formula	system	functional	remark	result
interstitial O2 in an amorphous In–Ga–Zn oxide with atomic ratio In:Ga:Zn = 1:3:2	site beside a cavity, triplet O2 when q = 0, no metal–O bond at either end, n-type limit with E_F at the CBM, vs. O2 gas	DD-PBE0	a learned potential made the glass; not checked against measurements, and a related check on crystals missed; without dispersion; one site in one model	E^f (q = 0) 0.81 eV; E^f (q = -1) 0.06 eV; E^f (q = -2) -0.85 eV
polar orthorhombic (Pca21) Hf0.75Zr0.25O2 with Ga on 6.25% of the cation sites and compensating vacancies on 1.56% of the O sites	mechanically free, single Hf23Zr7Ga2O63 SQS, monodomain, long axis as 1, polarization as 3, sign of P taken from the fluorite reference	DFT (LDA)	not checked against measurements	elastic constant C44 78 GPa; elastic constant C55 76 GPa; elastic constant C66 115 GPa